formula  space group  functional  remark  electron effective mass [electron masses]
Sr2LaTaO6  R-3  vdW-DF-C09  -  0.67
Si$_3$GeCl$_8$  Pm  rVV10  -  0.37
Al$_4$ScP$_5$  I$\bar{4}$  r²SCAN  doubtful  0.61
Pb2Sn2Se2STe  Cm  r²SCAN+rVV10  doubtful: the gap is so narrow that the bands may be inverted  0.11
BiIrTi  F$\bar{4}$3m  r²SCAN  doubtful: two programs disagree under PBEsol  0.20
RbCsHOCl  P1  r²SCAN  -  0.43
Hf$_3$Sr$_2$O$_8$  C2/m  SOGGA  doubtful  1.35
Sn$_2$AlLiO$_6$  R3  mBJ  -  0.41
TiAsPS$_6$  R3  rVV10  -  1.91
GaPSiSe  P3m1  rev-vdW-DF2  -  0.28
Cd3ZnTe4  R3m  r²SCAN+SOC  -  0.09
Zn$_4$PbTe$_5$  Imm2  GGA-PBEsol  -  0.66
Ba$_4$AsSe$_2$I  P2/m  r²SCAN  -  0.41
Cs2KH6N3  Cm  r²SCAN  -  0.42
TaScO$_4$  C2/m  BLYP  -  0.97
SnPt$_2$Zr$_2$Si  R3m  GGA-PBEsol  -  0.95
GaAlS$_5$  I$\bar{4}$  TM  -  0.74
SnPbHgO2Cl2  Cm  GGA-PBEsol  -  0.52
Fr2Rb2CuAg3Te4  Cm  GGA-PBEsol  -  0.06
Te$_4$Bi$_3$AsSe$_2$  Cm  r²SCAN+D3(BJ)  -  0.16
GaAsSiSe  P3m1  r²SCAN+rVV10  doubtful  0.44
Rb2AsPS4  P1  r²SCAN  doubtful  1.64
Sn$_2$OBr$_2$  C2/m  r²SCAN+rVV10  -  0.50
Mg$_2$CaNP  P4/mmm  mTASK  -  0.19
Cd$_2$PbRb$_2$Se$_4$  C2/m  r²SCAN+rVV10  -  0.51
Pb3Zn2S5  R3m  MS-PBEl  -  0.45
ScNaSeTe  R3m  WC  -  0.60
SrMg4S3O2  Cm  mTASK  -  0.44
GaNiTa  F$\bar{4}$3m  r²SCAN  -  0.39
Sr$_2$SeH$_2$  P$\bar{3}$m1  BEEF-vdW  -  0.60
CuBaSi$_2$P$_3$  P2$_1$/m  GGA-PBEsol  doubtful: the gap is so narrow that the bands may be inverted  0.26
PbCaSr$_2$S$_4$  P2/m  GGA-PBEsol  -  0.46